Computed values

Crystal	Space group	Case	Method	Remark	Result
dicobalt boride (Co$_{2}$B)	I4/mcm, No. 140	Zn$_\text{Co}$, 1 in 16	PBEsol+DMFT	-	maximum long-time d-shell magnetic moment in the paramagnetic phase 0.468 Bohr magnetons; largest instantaneous d-shell magnetic moment 1.496 Bohr magnetons
FeRhNi2	I4/mmm	-	PBEsol+DMFT	-	maximum long-time d-shell magnetic moment in the paramagnetic phase 2.444 Bohr magnetons; largest instantaneous d-shell magnetic moment 2.720 Bohr magnetons
As1 Rh1 S1(010) slab	Pca2$_{1}$, No. 29	5.8 Å film	PBEsol+DMFT	-	maximum long-time d-shell magnetic moment in the paramagnetic phase 0.000 Bohr magnetons; largest instantaneous d-shell magnetic moment 1.187 Bohr magnetons
delafossite CuAlO2	R-3m	Fe substituting for Cu, 25% Fe	PBEsol+DMFT	-	maximum long-time d-shell magnetic moment in the paramagnetic phase 3.191 Bohr magnetons; largest instantaneous d-shell magnetic moment 3.289 Bohr magnetons
Mn1 Mo1 P2(11-20) slab	P6$_{3}$/mmc, No. 194	6.4 Å film	PBEsol+DMFT	-	maximum long-time d-shell magnetic moment in the paramagnetic phase 0.858 Bohr magnetons; largest instantaneous d-shell magnetic moment 2.087 Bohr magnetons; QP mass enhancement 1.670
theta-manganese mononitride	I4/mmm, No. 139	Cd$_\text{Mn}$, 1 in 16	PBEsol+DMFT	-	maximum long-time d-shell magnetic moment in the paramagnetic phase 3.823 Bohr magnetons; largest instantaneous d-shell magnetic moment 3.983 Bohr magnetons
WMn2Ga	Fm-3m	(110) surface, 8.3 Å film	PBEsol+DMFT	-	maximum long-time d-shell magnetic moment in the paramagnetic phase 1.853 Bohr magnetons; largest instantaneous d-shell magnetic moment 2.609 Bohr magnetons; QP mass enhancement 2.961
FePt3Ni4	Immm	-	PBEsol+DMFT	-	maximum long-time d-shell magnetic moment in the paramagnetic phase 2.758 Bohr magnetons; largest instantaneous d-shell magnetic moment 2.932 Bohr magnetons
orthorhombic MnCoGe(001) slab	-	7.0 Å film	PBEsol+DMFT	-	maximum long-time d-shell magnetic moment in the paramagnetic phase 3.288 Bohr magnetons; largest instantaneous d-shell magnetic moment 3.497 Bohr magnetons
RuCoAl	F-43m	-	PBEsol+DMFT	-	maximum long-time d-shell magnetic moment in the paramagnetic phase 1.001 Bohr magnetons; largest instantaneous d-shell magnetic moment 1.714 Bohr magnetons
IrGaAl4	Fddd	Fe substituting for Ir, 1 in 4	PBEsol+DMFT	-	maximum long-time d-shell magnetic moment in the paramagnetic phase 0.521 Bohr magnetons; largest instantaneous d-shell magnetic moment 1.678 Bohr magnetons
CoPt4Ni3	C2/m	neutral Ni-on-Pt antisite (next to 6 Ni and 6 Pt), 24-atom cell	PBEsol+DMFT	-	maximum long-time d-shell magnetic moment in the paramagnetic phase 1.711 Bohr magnetons; largest instantaneous d-shell magnetic moment 1.949 Bohr magnetons
L12 Fe$_{3}$Ga	Pm-3m, No. 221	Si$_\text{Fe}$, 1 in 24	PBEsol+DMFT	-	maximum long-time d-shell magnetic moment in the paramagnetic phase 1.902 Bohr magnetons; largest instantaneous d-shell magnetic moment 2.369 Bohr magnetons
IrCo2NiAl4	R-3m	Ge substituting for Al (next to 6 Al, 4 Co, 3 Ir and 1 Ni), 1 in 16	PBEsol+DMFT	-	maximum long-time d-shell magnetic moment in the paramagnetic phase 0.370 Bohr magnetons; largest instantaneous d-shell magnetic moment 1.357 Bohr magnetons
In1 Pd2 Pt1	P4/mmm, No. 123	neutral Pd$_\text{In}$, 32-atom cell	PBEsol+DMFT	-	maximum long-time d-shell magnetic moment in the paramagnetic phase 0.065 Bohr magnetons; largest instantaneous d-shell magnetic moment 0.755 Bohr magnetons
L12 TaCo3	Pm-3m	-	PBEsol+DMFT	-	maximum long-time d-shell magnetic moment in the paramagnetic phase 0.217 Bohr magnetons; largest instantaneous d-shell magnetic moment 1.439 Bohr magnetons
Nb2 O6 Ta1(001) slab	P4$_{2}$/mnm, No. 136	8.7 Å film	PBEsol+DMFT	-	maximum long-time d-shell magnetic moment in the paramagnetic phase 0.302 Bohr magnetons; largest instantaneous d-shell magnetic moment 1.459 Bohr magnetons; QP mass enhancement 1.300
CoPd4	C2/m	-	PBEsol+DMFT	-	maximum long-time d-shell magnetic moment in the paramagnetic phase 1.879 Bohr magnetons; largest instantaneous d-shell magnetic moment 2.055 Bohr magnetons; QP mass enhancement 3.097
Ba5 Cr5 O14	P-3m1, No. 164	-	PBEsol+DMFT	not the ground state	maximum long-time d-shell magnetic moment in the paramagnetic phase 2.706 Bohr magnetons; largest instantaneous d-shell magnetic moment 2.908 Bohr magnetons
chalcopyrite zinc silicon diphosphide	I-42d, No. 122	Rh$_\text{Si}$, 12.5% Rh	PBEsol+DMFT	-	maximum long-time d-shell magnetic moment in the paramagnetic phase 0.119 Bohr magnetons; largest instantaneous d-shell magnetic moment 1.161 Bohr magnetons
Fe4PtNi	-	(110) film, about 8 Å thick (on the ordered crystal's own axes), with Ru for the outermost Fe	PBEsol+DMFT	-	maximum long-time d-shell magnetic moment in the paramagnetic phase 1.958 Bohr magnetons; largest instantaneous d-shell magnetic moment 2.475 Bohr magnetons; QP mass enhancement 2.893
Fe3 Ge1	Fm-3m, No. 225	Ga$_\text{Ge}$, 1 in 8	PBEsol+DMFT	-	maximum long-time d-shell magnetic moment in the paramagnetic phase 2.395 Bohr magnetons; largest instantaneous d-shell magnetic moment 2.643 Bohr magnetons
Mo2 S8 W1 Zr1	P-6m2, No. 187	Re$_\text{Mo}$, 1 in 6	PBEsol+DMFT	-	maximum long-time d-shell magnetic moment in the paramagnetic phase 0.126 Bohr magnetons; largest instantaneous d-shell magnetic moment 1.739 Bohr magnetons
Al2 Mn1 V1	P4/mmm, No. 123	neutral He$_\text{i}$, 32-atom cell	PBEsol+DMFT	-	maximum long-time d-shell magnetic moment in the paramagnetic phase 2.738 Bohr magnetons; largest instantaneous d-shell magnetic moment 3.071 Bohr magnetons
Cr1 Pt3	I4/mmm, No. 139	neutral Pt$_\text{Cr}$, 32-atom cell	PBEsol+DMFT	-	maximum long-time d-shell magnetic moment in the paramagnetic phase 3.309 Bohr magnetons; largest instantaneous d-shell magnetic moment 3.623 Bohr magnetons
Ge2 Ta1 V1 Zr2	Immm, No. 71	-	PBEsol+DMFT	-	maximum long-time d-shell magnetic moment in the paramagnetic phase 0.211 Bohr magnetons; largest instantaneous d-shell magnetic moment 1.827 Bohr magnetons; QP mass enhancement 1.111
MgCu2O4	Imma	neutral Cu vacancy (6-fold site), 28-atom cell	PBEsol+DMFT	-	maximum long-time d-shell magnetic moment in the paramagnetic phase 0.342 Bohr magnetons; largest instantaneous d-shell magnetic moment 0.992 Bohr magnetons
TiVSn2Se8	P1	-	PBEsol+DMFT	-	maximum long-time d-shell magnetic moment in the paramagnetic phase 0.786 Bohr magnetons; largest instantaneous d-shell magnetic moment 1.956 Bohr magnetons
Mn1 Pt3 Si4 Sr2	P-4m2, No. 115	Ga$_\text{Si}$ (site 3 of 3), 25% Ga	PBEsol+DMFT	-	maximum long-time d-shell magnetic moment in the paramagnetic phase 3.026 Bohr magnetons; largest instantaneous d-shell magnetic moment 3.310 Bohr magnetons
Mo1 Ta3(100) slab	C2/m, No. 12	4.6 Å film	PBEsol+DMFT	-	maximum long-time d-shell magnetic moment in the paramagnetic phase 0.123 Bohr magnetons; largest instantaneous d-shell magnetic moment 1.762 Bohr magnetons; QP mass enhancement 1.029
Co3 Pt4 W2	C2/m, No. 12	-	PBEsol+DMFT	-	maximum long-time d-shell magnetic moment in the paramagnetic phase 0.738 Bohr magnetons; largest instantaneous d-shell magnetic moment 1.561 Bohr magnetons; QP mass enhancement 1.723
Co2 Fe1 Mn1	I-4m2, No. 119	-	PBEsol+DMFT	-	maximum long-time d-shell magnetic moment in the paramagnetic phase 1.462 Bohr magnetons; largest instantaneous d-shell magnetic moment 2.489 Bohr magnetons